Simulation summary

## Mn2NiO8 [P-3, No. 147], 2D sheet, 3 layers
LDA+U results
largest spin moment on one atom: 1.658 μB

## EuFeO3 [Pnma, No. 62]
hybrid DFT (HSE06) results
remark: not the ground state
largest spin moment on one atom: 6.084 μB

## scheelite CaWO4
M06-SX results
calculated band gap: 6.54 eV

## Ag5Al3 [I4mm, No. 107]
MN12-L results
density of states within about 0.4 eV of the Fermi level: 0.242 states/eV per atom

## Ag3In [P6_3/mmc, No. 194]
SCAN+rVV10 results
remark: doubtful: it includes the strain energy of another functional's geometry
formation energy: -0.06 eV per atom

## alpha-cristobalite SiO2, (001)-oriented surface, 8.8 Å film
hybrid DFT (HSE06) results
calculated band gap: 5.44 eV
experiment: bulk SiO2 (amorphous, fused silica): band gap 9.0 eV (298 K)

## HfZrBi [I4mm, No. 107], (110)-oriented surface, 10.6 Å film
DFT (r2SCAN) results
calculated band gap: 0.00 eV

## SnZnSeTe [P6_3mc, No. 186]
rVV10 results
lowest optical phonon at the zone centre (negative if imaginary): 13.52 cm⁻¹

## Ag5Sn2 [P-1], Zn substituting for Ag (next to 8 Ag and 4 Sn), 1 in 20
GAM results
remark: doubtful: it includes the strain energy of another functional's geometry
substitution energy: 0.19 eV

## CsLaIn2I6 [R3, No. 146]
DFT (PBEsol) results
shear modulus (Hill average): 1.73 GPa
Young's modulus (Hill average): 4.92 GPa
elastic constant C11: 13.31 GPa
elastic constant C12: 11.68 GPa

## HfTiV2O8 [Cmmm, No. 65]
BEEF-vdW results
magnetic moment: 0.17 μB per atom

## Sr7Pd2Ag2 [Imm2]
DFT (r2SCAN) results
density of states within about 0.4 eV of the Fermi level: 0.585 states/eV per atom

## Cd4HgTe5 [I-4m2, No. 119], (100)-oriented surface, 4.6 Å film
rev-vdW-DF2 results
remark: doubtful: it includes the strain energy of another functional's geometry
surface energy: 0.26 J/m²

## TaNi2P2 [P-3m1, No. 164], (10-11)-oriented surface, 13.8 Å film
DFT (PBEsol) results
density of states within about 0.2 eV of the Fermi level: 0.570 states/eV per atom

## Mg2NiS4 [Cmmm, No. 65]
DFT (r2SCAN) results
density: 3.026 g/cm³
mean distance to the nearest neighbour: 2.379 Å
lattice constant a: 7.310 Å
lattice constant b: 10.06 Å
lattice constant c: 3.514 Å
mean distance from S to its 4 nearest neighbours: 2.456 Å

## Zn2SnSiAs4 [I-42m, No. 121], (100)-oriented surface, 14.2 Å film
hybrid DFT (HSE06) results
ionization energy: 5.45 eV

## LiNbTe2 [P63/mmc]
DD-r2SCANH results
calculated widest gap near the Fermi level: 0.888 eV
calculated gap between filled and empty levels: 0.888 eV

## Ti4Zn [I4/mmm, No. 139], neutral Ti vacancy (VTi) (next to 8 Ti and 4 Zn), 25-atom cell
MS-PBEl results
density of states within about 0.4 eV of the Fermi level: 1.133 states/eV per atom

## Pb5S3Se2 [C2/m, No. 12], (110)-oriented surface, 8.0 Å film
HSEsol+SOC results
calculated smallest direct gap: 1.128 eV

## GaSiTe4 [I-4, No. 82], Ge dopant on a Ga site (GeGa), 1 in 8
r2SCAN+SOC results
density of states within about 0.4 eV of the Fermi level: 0.549 states/eV per atom

## L12 PdCu3 [Pm-3m], Mo substituting for Pd, 25% Mo
r2SCAN+SOC results
density of states within about 0.4 eV of the Fermi level: 0.596 states/eV per atom

## TiRuRhAl [F-43m, No. 216], Si dopant on an Al site (SiAl), 1 in 8
mBEEF results
density of states within about 0.4 eV of the Fermi level: 0.392 states/eV per atom

## PbSn2S2Se [Cmc2_1, No. 36], (110)-oriented surface, 17.0 Å film
DFT (PBEsol) results
remark: doubtful: the cells may differ in a second way, such as a distortion that only some of them made, so their differences needn't come from the stated change
ionization energy: 4.52 eV

## Y3Au2Ga [P4/mmm, No. 123], neutral Ga on the Au site (GaAu), 24-atom cell, from the pure elements
DFT (PBEsol) results
formation energy: 0.54 eV

## CdHg2Te3 [Cc, No. 9], (010)-oriented surface, 20.7 Å film
PBEsol+D3 results
remark: doubtful: it includes the strain energy of another functional's geometry
surface energy: 0.38 J/m²

## MgSiPAs [Cc, No. 9], (010)-oriented surface, 12.4 Å film
DFT (LDA) results
electron affinity: 4.46 eV

## Hf2TiS2Se4 [P-3m1]
MS-B86bl results
density of states within about 0.4 eV of the Fermi level: 0.225 states/eV per atom

## CaGaSn [P63/mmc], neutral Ca vacancy (next to 6 Sn), 36-atom cell
OFR2 results
density of states within about 0.4 eV of the Fermi level: 0.168 states/eV per atom

## Ba5Bi2O2 [P4/mmm, No. 123], Se dopant on a Bi site (SeBi) (12-fold site), 1 in 8
TM results
remark: doubtful: the moment doesn't fit the electron count, so bands are partly filled on this k-mesh
net spin moment of the cell: 0.749 μB
largest spin moment on one atom: 0.016 μB

## Sc4AlN3 [P63/mmc]
DFT (PBEsol) results
formation energy: -1.67 eV per atom

## Ni5PdFe2 [I4/mmm]
PET-OMat-S (machine-learned potential) results
transverse speed of sound in a polycrystal: 3.125 km/s
elastic Debye temperature: 456.3 K

## PdCu2Ag6 [Immm, No. 71]
DFT (r2SCAN) results
formation energy: 0.03 eV per atom